CaCu5-type GdCo5, -4.5% uniaxial strain along [0001], other dimensions held
functional: GGA-PBE
mean nearest-neighbour distance: 2.445 Å
shortest Co–neighbor distance in the first coordination shell: 2.364 Å
distance from cobalt to the furthest atom in its first coordination sphere: 2.465 Å